Simulation summary

With r2SCAN+D3(BJ), we obtain for WHfMo2S8 (P-6m2) (lattice parameters set to WTiMo2S8 values) an average nearest-neighbor distance ⟨d$_{NN}$⟩ of 2.424 Å and an average Hf-site bond length (6 nearest neighbors) of 2.471 Å.
Calculations on Na$_2$YGaS$_4$ (#82) with DFT-PBEsol (remark: doubtful: it relaxed to a cell whose proportions differ from the given one's by over 8%) yield an average volume per atom of 25.4 Å3/atom.